[r²SCAN+DMFT at 600 K with a fixed double counting, paramagnetic, from the conductivity under 0.5 eV] Co2 In1 Zr2 (No. 127): effective plasma frequency ωp from the DMFT optical spectral weight below 0.5 eV = 4.47 eV